DFT results

At the r2SCAN meta-GGA level, MnCu4Zn3 in R-3m shows a ρλ along the worst axis of 12.1 ×10⁻¹⁶ Ω m².
At the r2SCAN meta-GGA level, TiV2Pt in P42/mmc shows a ρλ along the worst axis of 20.6 ×10⁻¹⁶ Ω m².
At the r2SCAN meta-GGA level, Pd6BiSb2 in P-62m shows a ρλ along the worst axis of 13.7 ×10⁻¹⁶ Ω m².
According to r2SCAN meta-GGA, Zr7P4 in C2/m, monoclinic has a ρλ along the worst axis of 42.7 ×10⁻¹⁶ Ω m².
At the r2SCAN meta-GGA level, Ti3W2MoB4 in Amm2 shows a ρλ along the worst axis of 24.0 ×10⁻¹⁶ Ω m².
According to r2SCAN meta-GGA, Cu4BaAs3 in P4/mmm, tetragonal has a ρλ along the worst axis of 25.7 ×10⁻¹⁶ Ω m².
According to r2SCAN meta-GGA, NiLa2PN in P2_1/m, monoclinic has a ρλ along the worst axis of 111 ×10⁻¹⁶ Ω m².
At the r2SCAN meta-GGA level, AlGa3Pd4Y2 in P-4m2, tetragonal shows a ρλ along the worst axis of 30.2 ×10⁻¹⁶ Ω m².
According to r2SCAN meta-GGA, VPdAu in C2/c has a ρλ along the worst axis of 32.5 ×10⁻¹⁶ Ω m².
According to r2SCAN meta-GGA, Al3Ca2Si in R-3m, rhombohedral has a ρλ along the worst axis of 17.2 ×10⁻¹⁶ Ω m².
At the r2SCAN+rVV10 level, Bi4Au3AgSr2 in P-4m2, tetragonal shows a ρλ along the worst axis of 55.3 ×10⁻¹⁶ Ω m².
At the r2SCAN meta-GGA level, Ti3Hf2Sc in P-62m, hexagonal shows a ρλ along the worst axis of 22.3 ×10⁻¹⁶ Ω m² and a transport spin polarisation of 1 %.
According to r2SCAN meta-GGA, ordered SrSn1.5Ge0.5 in Pmm2, orthorhombic has a ρλ along the worst axis of 24.4 ×10⁻¹⁶ Ω m².
According to r2SCAN meta-GGA, SnZn2Rh3 in P-3m1, trigonal has a ρλ along the worst axis of 26.5 ×10⁻¹⁶ Ω m².
According to r2SCAN meta-GGA, Sn2ScY3C in Immm, orthorhombic has a ρλ along the worst axis of 302 ×10⁻¹⁶ Ω m².
According to r2SCAN meta-GGA, Al12PdCa2 in P4/nbm, tetragonal has a ρλ along the worst axis of 46.3 ×10⁻¹⁶ Ω m².